At the r2SCAN+rVV10 level, the band of the umbrella of CH3 bonded to Si (3 modes per cell) at the reacting site after the step Hf-O-H* + SiMe3(NMe2) → Hf-O-SiMe3* + HNMe2 (earlier: HfCl4 binds at O-H and loses Cl as HCl, then H2O replaces the grafted group's Cl with OH, releasing HCl (three times)) on α-cristobalite SiO2(101) with 4.9 single silanols per nm² (1.6 nm² cell) (remark: such values missed their lab check in r2SCAN+rVV10; the product may have lower forms) shows a harmonic wavenumber of the band's lowest mode of 1259 cm-1 and a harmonic wavenumber of the band's highest mode of 1273 cm-1.